[CHGNet 0.3.0 (machine-learned potential)] PtNiSi2 (Pmc2_1), +3.6% uniaxial strain along [010]: mean atomic volume = 14.0 Å3/atom
[PBE+D3(BJ)] InB3N4 (Imm2): mean atomic volume = 11.4 Å3/atom